DFT results

PBEsol on HSE06 geometries predicts that Os at the In position (Os_{In}) in bixbyite In2O3 (charge +3, spin 1, on the In site with 6 O at a mean 2.19 Å, about C2 symmetry, nucleus: Os with 6 O at 1.85 to 2.08 Å, part of the defect and with the most spin) (remark: transition-metal guests' couplings missed their lab check; much of the isotropic part may be the PAW potential's error; the PAW potential made test molecules' isotropic parts too large; the orbital term is left out, and may be large; the isotropic part lacks core polarization) has an isotropic ¹⁸⁹Os hyperfine coupling a of -170 MHz.